Simulation summary

1. BaSrAgGe (space group F-43m): r2SCAN mean Ba Bader volume 28.0 Å^3, mean Sr Bader volume 21.3 Å^3, mean Ag Bader volume 33.8 Å^3, mean Ge Bader volume 40.8 Å^3
2. Ti8Ni3Ru (space group P4/mmm): r2SCAN mean Ti Bader volume 12.4 Å^3, mean Ni Bader volume 17.9 Å^3, mean Ru Bader volume 20.7 Å^3
3. MnZr4Te8 (space group C2/m): r2SCAN+rVV10 mean Mn Bader volume 13.3 Å^3, mean Zr Bader volume 15.3 Å^3, mean Te Bader volume 37.0 Å^3
4. Cs2Ca2Si3O9 (space group Pc): r2SCAN mean Cs Bader volume 34.5 Å^3, mean Ca Bader volume 12.8 Å^3, mean Si Bader volume 2.9 Å^3, mean O Bader volume 17.9 Å^3
5. Ba2Sr6Ca (space group C2/m): r2SCAN mean Ba Bader volume 54.3 Å^3, mean Sr Bader volume 52.9 Å^3, mean Ca Bader volume 82.1 Å^3
6. Sc3PdAuIn3 (space group P-6): r2SCAN mean Sc Bader volume 11.7 Å^3, mean Pd Bader volume 24.6 Å^3, mean Au Bader volume 27.1 Å^3, mean In Bader volume 26.3 Å^3
7. β-HfMo2O8 (space group C2/c): r2SCAN mean Hf Bader volume 9.5 Å^3, mean Mo Bader volume 9.6 Å^3, mean O Bader volume 14.1 Å^3
8. AgZnF3 (space group R-3c): r2SCAN mean Ag Bader volume 18.1 Å^3, mean Zn Bader volume 8.2 Å^3, mean F Bader volume 11.9 Å^3
9. WPt3Zn2 (space group P4/mmm): r2SCAN mean W Bader volume 13.2 Å^3, mean Pt Bader volume 17.7 Å^3, mean Zn Bader volume 10.5 Å^3
10. Sr4Fe3ReO12 (space group Im-3m): r2SCAN+U mean Sr Bader volume 15.9 Å^3, mean Fe Bader volume 7.3 Å^3, mean Re Bader volume 8.2 Å^3, mean O Bader volume 12.6 Å^3
11. AgBiO2 (space group C2/m): r2SCAN mean Ag Bader volume 25.9 Å^3, mean Bi Bader volume 20.1 Å^3, mean O Bader volume 14.0 Å^3
12. Th(SeO3)(SeO4) (space group P21/c): r2SCAN mean Th Bader volume 17.0 Å^3, mean Se Bader volume 12.1 Å^3, mean O Bader volume 14.8 Å^3